the reaction Ir(CH2CHCHCH2)(Cp)* → Ir(CH2CHCHCH2)* + (Cp)* on Ir(211) precovered with 1.6 (Cp) per nm², 1.82 nm² cell | optB88-vdW//rev-vdW-DF2 (remark: the same calculation in rev-vdW-DF2 missed its lab check on clean surfaces' barriers; the barrier may be too high, as the path starts above the reactants' lowest state; DFT didn't follow the whole path) | E_a from the adsorbed reactant: 1.68 eV | energy of the activated complex relative to the reactant in the gas phase: -2.17 eV
a-InZnO (In:Zn = 1:3), O atom (neighbours Zn at 1.90 Å (which has 4 O), Zn at 2.01 Å (4 O), Zn at 2.02 Å (4 O), In at 2.08 Å (5 O); 2.39 Å from the defect) at an O vacancy (charge +2; the missing O was bonded to 2 In and 2 Zn; nearest metals Zn at 2.1 Å, Zn at 2.5 Å, In at 2.5 Å, Zn at 2.9 Å and In at 2.9 Å) | r2SCAN ΔSCF (remark: not checked against measurements; a learned potential made the glass; includes a lasting rearrangement of the glass; without the cell's charged background, about 0.2 eV higher per unit of positive charge) | XPS chemical shift ΔE_b of the O 1s level relative to its mean in the defect-free film: 0.49 eV
amorphous oxide with a metal composition of In:Ga:Zn = 4:1:1, O atom (bonded to 3 In and 1 Ga; 2.79 Å from the defect) at an O vacancy holding one H (charge -1; as H on metal; the missing O was bonded to 1 In and 2 Ga; nearest metals Ga at 1.6 Å, In at 1.7 Å, Ga at 2.1 Å, In at 3.5 Å and In at 3.6 Å) | HSE06 on r2SCAN geometries (remark: such values missed their lab check; a learned potential made the glass; it may ionize in a larger cell; metals trap two of the electrons, and in HSE06 such forms are almost never as stable as charge +1) | C_Q (e²qQ/h) of ¹⁷O: -1.29 MHz
amorphous In-Ga-Zn oxide (In:Ga:Zn = 5:1:3), O atom (bonded to 2 In and 2 Zn; 3.08 Å from the defect) at an O vacancy holding one H (charge -1; as H on metal; the missing O was bonded to 2 In, 1 Ga and 1 Zn; nearest metals Ga at 1.8 Å, In at 2.1 Å, In at 2.2 Å, Zn at 2.2 Å and In at 3.5 Å) | HSE06 on r2SCAN geometries (remark: such values missed their lab check; a learned potential made the glass; it may ionize in a larger cell; metals trap two of the electrons, and in HSE06 such forms are almost never as stable as charge +1) | C_Q (e²qQ/h) of ¹⁷O: 1.04 MHz
Al3Os2 (I4/mmm), unsupported 0.71-nm-thick nanosheet with (001) faces, made, 5 atomic layers thick, terminated on each side by Al 1.26 Å above the next Os plane before relaxation, current in the [010] direction at 300 K | PBEsol on rescaled r2SCAN geometries (remark: not checked against measurements) | ballistic conductance per unit width for a Fermi level shift of -0.2 eV: 7.47 G₀/nm | ballistic conductance per unit width for a Fermi level shift of -0.1 eV: 5.55 G₀/nm | ballistic conductance per unit width for a Fermi level shift of +0.1 eV: 4.29 G₀/nm | ballistic conductance per unit width for a Fermi level shift of +0.2 eV: 4.04 G₀/nm
single antimony adatom on a bare TiC(100) surface | rev-vdW-DF2 (remark: not checked against measurements) | adsorption energy relative to the free atom (negative = bound): -2.876 eV
Br adsorbed on clean Mo(100), coverage 1.3 nm⁻², reaction HBr(g) → Br(surface) + 1/2 H2(g), lateral cell area of 0.79 nm² | r2SCAN+rVV10 (remark: this method missed its lab check; a rebuilt layer, which a real surface needn't reach; r2SCAN+rVV10's magnetism here may be an artefact) | average ΔE of reaction over the coverage range from zero to the present coverage: -2.74 eV
3C-CSi (F-43m), magnesium substituting for silicon, 3C polytype, charge +1, spin 3/2, about Td symmetry, nucleus: Si with 4 C at 1.86 to 1.89 Å, 1.86 Å from the atom with the most spin, mean of 12 alike | r2SCAN on HSE06 geometries | spin-up minus spin-down electron count in the atom's Voronoi cell: 0.002 electrons
clean Ge(001)-(2×1), reaction SnCl2(g) → SnCl2* (addition to dangling bonds; the Sn atom bridges the two sites) at the two atoms of one dimer (bare Ge and bare Ge), 2.56 nm² slab cell | r2SCAN+rVV10 | difference in zero-point energy between the product and the separated reactants (product minus reactants): 0.03 eV
clean silver (111) surface, ordered monolayer of the carboxylic acid C7H5F9O2 (R-COOH → RCOO* + ½ H2, R = 1H,1H,2H,2H-perfluorohexyl), surface density 2.78 molecules per nm², 1 in each cell | rev-vdW-DF2 | tail gauche bond count: 0 per cell | average number of molecule–surface bonds: 3 per molecule | mean d(O_mol–Ag_surf): 2.39 Å
a-SiO2 surface at a coverage of 4.1 OH/nm², band of the symmetric C-H stretch of CH3 bonded to Si (2 modes per cell) at the reacting site after the step O-H* + SiMe3(OMe) → O-SiMe2(OMe)* + CH4, lateral cell size 1.5 nm² | rev-vdW-DF2 (remark: such values missed their lab check in r2SCAN+rVV10; one small patch, and a learned potential made the glass; the product may have lower forms) | harmonic band position averaged over modes with intensities as weights: 2947 cm-1
a-InGaO (In:Ga = 1:5), Ga atom (bonded to 5 O at 1.88 to 2.02 Å) (the higher in coupling of 2 such), quenched structure 8, no defects | r2SCAN meta-GGA (remark: such values missed their lab check; a learned potential made the glass) | ⁷¹Ga NMR quadrupolar coupling parameter C_Q: 16.3 MHz | quadrupolar asymmetry parameter η_Q: 0.43
Ca/Si co-substituted wurtzite Al0.67Sc0.33N with cation-site fractions of 2.08% Ca and 2.08% Si, fully relaxed, one Al30Sc16SiCaN48 SQS, uniform switching through the layered hexagonal (P6_3/mmc) structure | r2SCAN+rVV10 (remark: not checked against measurements) | transition-state energy for polarization switching, relative to the initial polar state: 92.3 meV per formula unit | energy offset of the reversed-polarization state from the starting state, without dopant migration: 10.2 meV per formula unit | spontaneous polarization P_s (half the switched charge along c): 110.4 μC/cm2
(010) surface of fluorinated β-Ga2O3, 11.6 F atoms/nm², ligand transfer F* + Al(CH3)3 → CH3* + AlF(CH3)2, which hands CH3 to a top Ga atom (originally bonded to 3 F and 2 O), lateral cell area of 1.37 nm² | RPBE//r2SCAN+rVV10 (remark: r2SCAN+rVV10 missed its lab check on barriers; a bond has opened before the start, over an unknown barrier; a more strongly bound state lies off this path; the saddle may be that of another motion; the surface is metastable, as it has a lower form) | E_a,overall (largest rise from any state to a later one, incl. desorption): 0.27 eV
Ga-site-doped GaP (F-43m) with 7.7×10²⁰ Be atoms per cm³ (3.12% of that sublattice), periodic charge-neutral doping, pristine r2SCAN lattice constants | r2SCAN meta-GGA (remark: not checked against measurements) | average linear lattice strain if the cell were allowed to relax: -0.289 % | ratio of linear lattice strain to dopant concentration, ε/N: -3.75 Å3 | calculated band gap change due to dopant-induced lattice strain alone: -0.015 eV
baddeleyite-type HfO2, complex formed by a vacancy on the oxygen sublattice and scandium substituting for hafnium, 3-fold Hf-coordinated O site, mean distance 2.08 Å, total magnetic moment 1 μB for q = +2 and 0 μB for q = +1 | HSE06 hybrid DFT | ΔQ (+2/+1): 3.13 amu^½ Å | peak atomic displacement for the +2/+1 charge-state pair: 0.25 Å
amorphous oxide with a metal composition of In:Ga:Zn = 1:2:1, Ga atom (bonded to 5 O at 1.89 to 1.97 Å), quenched structure 7, no defects | HSE06 on r2SCAN geometries (remark: such values missed their lab check; a learned potential made the glass) | ⁷¹Ga NMR quadrupolar coupling parameter C_Q: -10.0 MHz
AlOF (amorphous), ligand transfer F* + SiCl3(CH3) → Cl* + SiFCl2(CH3), which hands Cl to a top Al atom (originally bonded to 4 F and 2 O), lateral cell area of 1.39 nm² | ωB97M-V//r2SCAN+rVV10 (remark: not checked against measurements; one site of one small amorphous model; the starting site has a lower form) | initial-state adsorption energy E_ads (negative values indicate binding): -0.68 eV | overall reaction energy, separated reactants to separated products: -0.22 eV | energy of the adsorbed products relative to the separated reactants, before desorption: -1.06 eV | energy change on desorption of the gaseous product: 0.84 eV
cassiterite (O2Sn), rhodium substituting for tin, charge +1, spin 1, about D2h symmetry, nucleus: Rh with 6 O at 1.94 to 1.96 Å, part of the defect and with the most spin | HSE06 hybrid DFT (remark: transition-metal guests' couplings missed their lab check; the orbital term is left out, and may be large) | ¹⁰³Rh isotropic hyperfine coupling constant A_iso: 38.7 MHz | anisotropic ¹⁰³Rh hyperfine constant b (A∥ = a + 2b): -10.9 MHz
adsorbed NH + adsorbed O → adsorbed OH + adsorbed N over Rh(100) | rev-vdW-DF2 | N-H bond length in the transition state (breaking bond): 1.20 Å | transition-state H–O distance for the bond being formed: 1.30 Å | abs(ν_imag) at the TS, rigid slab: 1086 cm-1 | transition-state net Bader charge of the adsorbate: -1.06 e | ΔZPE‡ (forward): -0.09 eV
the reaction SiI2CH3* → CH3* + SiI2* on Sc/Si-terminated ScSi(010) (axes c < a < b) | rev-vdW-DF2 (remark: this method missed its lab check; only an estimate, as no saddle converged; a reactant or product has no intact minimum; further bonds break past the saddle) | E_a from the adsorbed reactant: 0.43 eV
(-111) facet of monoclinic ZrO2, bare before replacement of O by 2 Cl at 5.3 nm⁻², recoil ejection of ZrCl3 from the surface, single trajectory, recoil energy 2.031 eV, whole ZrCl3 group kicked along the outward surface normal, 3 Zr–Cl bonds to the surface, group's Zr atom 1.59 Å below the topmost atom, 1.33 nm² cell, 0 K | r2SCAN molecular dynamics (remark: may be off, as the trajectory didn't conserve energy well) | potential energy gained by the system at time 38.04 fs: 0.53 eV | potential energy gained by the system at time 98.04 fs: 1.27 eV | potential energy gained by the system at time 257.04 fs: 1.22 eV | potential energy gained by the system at time 410.03 fs: 1.40 eV
GaInO4Zn (R3m), nitrogen substituting for oxygen, ordered structure, O site coordinated by 3 Ga and 1 Zn, neutral charge state, 1 unpaired electron, defect concentration 1×10²⁰ cm⁻³ | PBEsol (partly with r2SCAN force constants) + T-matrix and Boltzmann transport (remark: the same calculation in r2SCAN missed its lab check; leaves out scattering by the defect's spin or reorientation; the real, disordered material conducts heat much less well) | average phonon-defect scattering rate at 1.5 THz due to force-constant changes only: 0.40 ns⁻¹ | average phonon-defect scattering rate at 3 THz due to force-constant changes only: 15 ns⁻¹
clean (10-10)-oriented GaN surface, reaction N2H4(g) → N2H3* + H* (dissociative adsorption; N2H3 goes to the Ga atom and H to the N atom) at two top atoms that face each other across a trough (bare Ga and bare N), 1.32 nm² slab cell | rev-vdW-DF2//r2SCAN+rVV10 (remark: r2SCAN+rVV10 missed its lab check on barriers) | transition-state energy relative to the adsorbed state: 0.12 eV | transition state energy with respect to the isolated reactants: -1.88 eV | reverse activation energy: 0.51 eV
AlN, complex formed by a vacancy on the aluminum sublattice and zirconium substituting for aluminum, charge +1, spin 3/2, about Cs symmetry, nucleus: Al with 4 N at 1.85 to 1.89 Å, 3.83 Å from the atom with the most spin, mean of 2 alike | r2SCAN on HSE06 geometries (remark: the ground state is unsure; the isotropic part lacks core polarization) | ²⁷Al isotropic hyperfine coupling constant: -8.79 MHz | ²⁷Al dipolar hyperfine coupling b (A_∥ = a_iso + 2b): 0.42 MHz
NbSi2 (P6_222), solute Mg atoms, chemical potentials bounded by the elemental phases or spontaneous vacancy formation, competing compounds not considered | optB86b-vdW on r2SCAN geometries (remark: not checked against measurements) | equilibrium interstitial diffusion activation energy Q in the Nb-rich limit, measured from its lowest-energy site: 4.76 eV | equilibrium interstitial diffusion activation energy Q in the Si-rich limit, measured from its lowest-energy site: 4.18 eV
a-SiO2/a-InGaZnO4 stack (model 2), O atom (bonded to 1 Al at 1.76 Å and 2 Zn at 1.91 to 1.95 Å; bonded to the added Al; 5.5 Å into the amorphous InGaZnO4 from the other interface) at Al on Ga's site with added H (charge +1; 6.3 Å into the amorphous InGaZnO4 from the interface) in a stack | PBEsol ΔSCF on HSE06 geometries (remark: atoms' shifts narrowly missed their lab check; one small model of the interface; includes a wider rearrangement of the stack) | oxygen 1s binding energy minus its average over the interior of the amorphous InGaZnO4 lacking the defect: 0.26 eV | oxygen 1s chemical shift excluding final-state screening, referred to the average photoemission line inside the amorphous InGaZnO4 film without the defect: -0.05 eV | final-state term in ΔE_B(O 1s), taking the interior mean of the defect-free amorphous InGaZnO4 as zero: 0.31 eV
hydroxylated wurtzite ZnO(10-10), with 3.0 terminal OH, 3.0 bridging OH and 3.0 H2O per nm², etch step *Zn + *OH + HF(g) → *Zn-F + H2O(g) (HF turning OH into H2O), 1.34 nm² cell | r2SCAN+rVV10 (remark: so low a frequency is only rough) | lower limit for the imaginary reaction-coordinate frequency of the activated complex: 101 cm-1
β-Si3N4(0001) surface terminated with 6.0 NH2 and 6.0 NH per nm², band of the antisymmetric N-H stretch of weakly hydrogen-bonded NH2 bonded to Si (one mode per cell) at the reacting site after the step N-HfCl3* + N2H4 → N-HfCl2(NHNH2)* + HCl (earlier: HfCl4 binds at N-H and loses Cl as HCl), lateral cell size 1.5 nm² | DFT (PBEsol) (remark: not checked against measurements; the product may have lower forms; rough, from few k-points) | IR intensity per cell summed over both in-plane directions: 110 km/mol
a-InGaO (In:Ga = 2:1), O atom (neighbours Ga at 2.04 Å (which has 5 O), In at 2.25 Å (6 O), In at 2.28 Å (6 O), In at 2.32 Å (6 O)), sample 6, generated by quenching, no defect introduced, smeared by 1 eV, energy axis anchored to the peak position measured for ZnO | r2SCAN with a full core hole (remark: such values missed their lab check; a learned potential made the glass) | O K-edge XANES onset energy at σ = 0.25 Mb: 531.48 eV | centroid energy of the O K-edge absorption spectrum between 528 and 548 eV: 537.98 eV | O K-edge XAS peak position (1st of 2 peaks): 533.6 eV | O K-edge photoabsorption peak location (no. 2 of 2): 538.1 eV
ordered Mg0.125Zn0.875Se (F-43m), silicon interstitial defect, chemically ordered alloy | DD-RSH-CAM (remark: a lower state may be missing; a charge may not be stable; a further charge may be stable; this method missed its lab check) | lower limit of the stable charge states: -2 e
SiTi (Pnma), lithium interstitial defect | optB86b-vdW on r2SCAN geometries (remark: not checked against measurements) | solution energy of Li relative to bulk Li: 2.65 eV